According to r²SCAN, Y2PtAuGa4 (No. 38) (remark: metallic, and in good metals electrons carry most of the heat) has a bulk modulus divided by modulus of rigidity of 1.75, a longitudinal wave speed cL of 4.56 km/s, a transverse wave speed cT of 2.59 km/s, a mean sound speed of 2.88 km/s, a ΘD of 324 K and a κ_min of 0.77 W/m-K. According to r²SCAN, NbAgAu4 (P4/mmm) (remark: metallic, and in good metals electrons carry most of the heat) has a bulk modulus divided by modulus of rigidity of 5.01, a longitudinal wave speed cL of 3.48 km/s, a transverse wave speed cT of 1.38 km/s, a mean sound speed of 1.57 km/s, a ΘD of 180 K and a κ_min of 0.52 W/m-K.